DFT results

Formula, Space group, Case, Theory, Remark, Result
an adlayer of atomic Si on Mo(111), -, 1.2 nm² cell, rev-vdW-DF2, lies above a mixture of thinner and denser layers in rev-vdW-DF2, "work function Φ at 2.5 nm⁻² 4.64 eV; adsorbate Bader charge, averaged over the adlayer, at 2.5 adsorbates/nm² -0.45 e"
C6H6 overlayer on Ru(0001), -, supercell area of 1.02 nm², rev-vdW-DF2, "a forced packing, past saturation", "work function Φ at 3.9 nm⁻² 3.52 eV; adsorbate Bader charge, averaged over the adlayer, at 3.9 adsorbates/nm² -0.57 e"
"initially bare Cu(111), after adsorbing 18.2 H per nm²", -, 0.66 nm² cell, r2SCAN+rVV10, this method missed its lab check on level shifts, Φ 4.89 eV; ΔWF vs. unmodified surface -0.05 eV
cubic Ir, No. 225, "freestanding 1.09-nm-thick (110)-oriented thin film, slab of 8 atomic layers, ordered N adlayer (9.5 atoms/nm²) on the top surface", RPBE on rescaled r2SCAN geometries, this method missed its lab check on elements' work functions, mean work function φ (upper and lower surfaces) 5.03 eV